[LAK on r²SCAN geometries] amorphous In-Ga-Zn oxide (In:Ga:Zn = 5:1:6), O atom (bonded to 3 In and 1 Ga; to 2 In and 1 Ga without the defect; 3.19 Å from the defect) at an O vacancy (charge +2; the missing O was bonded to 1 In, 1 Ga and 1 Zn; nearest metals Zn at 2.4 Å, Ga at 2.7 Å, In at 2.8 Å, Zn at 3.2 Å and Zn at 3.3 Å) (remark: such values missed their lab check; a learned potential made the glass): NQCC C_Q for ¹⁷O = 4.10 MHz
[r²SCAN+rVV10] SiO2 (amorphous, Si-CH3 coverage 4.1 nm⁻²), etch step (*O)3Si(CH3) + H2O(g) → (*O)2Si(CH3)(OH) + *OH (H2O breaking the Si-O back bond), surface Si with pre-reaction bonds to O of 1.62, 1.64 and 1.67 Å and to C of 1.85 Å, of which the 1.62 Å one breaks, lateral cell area 1.45 nm² (remark: one patch of a glass that a learned potential made; one site of one small amorphous model; charges from the smooth valence density): combined Bader charge at the saddle point of the atoms originally in the gas phase = -0.09 e
[rev-vdW-DF2//r²SCAN+rVV10] clean Mo(110) surface, reaction [C4H9S]* + MoOCl4 → Cl* + [C4H9S]MoOCl3* at a full inhibitor layer of butanethiol (bound by BuSH → C4H9S* + ½ H2; 5.9 per nm²), supercell area of 1.54 nm² (remark: not checked against measurements): adsorbed-product state energy with respect to the isolated reactants = -1.67 eV, overall energy change of reaction from isolated reactants to isolated products = 0.74 eV
[HSE06 + Boltzmann transport with a constant mean free path] Y2C3 (I-43d), r2SCAN structure (remark: not checked against measurements): transverse orbital magnetoresistance Δρ/ρ at Bλ = 100 T nm (averaged over three axes) = 3.5 %, transverse orbital magnetoresistance Δρ/ρ at Bλ = 1000 T nm (averaged over three axes) = 130 %, ordinary (orbital) longitudinal magnetoresistance averaged over three axes at a field–mean-free-path product of 100 T nm = 0.76 %, ordinary (orbital) longitudinal magnetoresistance averaged over three axes at a field–mean-free-path product of 1000 T nm = 8.5 %
[scalar-relativistic CCSD(T)] an isolated pair of neutral Co and Sb atoms, lowest electronic state found, classical scattering by the repulsive part of the potential, by centre-of-mass energy (remark: not checked against measurements; a point of its curve is missing; less sure, as one determinant describes the pair poorly): diffusion cross-section Q⁽¹⁾ at E = 100 eV = 4.39 Å²
[r²SCAN with spin–orbit coupling] LuCoC2 (Amm2, no. 38), r²SCAN geometry, a < b < c setting: ballistic-limit conductance per cross-sectional area, current crossing the (111) plane = 0.383 ×10¹⁵ S/m²
[scalar-relativistic PBE0] pair of neutral Mg and Au atoms in vacuum, lowest state found, head-on (180° c.m. scattering), c.m. energies (remark: not checked against measurements): distance of closest approach at 1000 eV = 0.556 Å, distance of closest approach at 3000 eV = 0.385 Å
[PBE0-D3(BJ) on r²SCAN+rVV10 geometries] hydrogenated amorphous silicon, with 10% H (modelled as H12Si108), reaction Si-Si + H2 → Si-H + H-Si of one molecule with one Si-Si bond, at one 2.33 Å bond picked as typical, with the attacked Si bonded to 4 Si, and the leaving Si to 4 Si at angles of 89°, 111° and 134° to the bond (remark: the same calculation in r2SCAN+rVV10 missed its lab check on reaction energies; a learned potential made the glass; some cells of the glass have a lower form): product-state energy with the free molecule plus empty glass as the zero of energy (negative = more stable) = 0.77 eV